Calculated properties

| Formula | System | Method | Remark | Bader charge of the kicked Si (before the kick) [e] | Mean Bader charge of the Ge bonded to it (before the kick) [e] |
|---|---|---|---|---|---|
| H-capped Si0.5Ge0.5(100)-(2×1) surface (one H per dimer atom) in which 1.6 H per nm² have been exchanged for Cl | recoil ejection of SiCl from the surface, SiCl launched as a whole along the outward normal, its Si having 3 bonds to surface Ge and lying 1.94 Å below the outermost atom, 1.22 nm² surface cell, T = 0 K | DFT-r2SCAN | Bader's method divides the host's own bonds unreliably | 0.93 | -0.12 |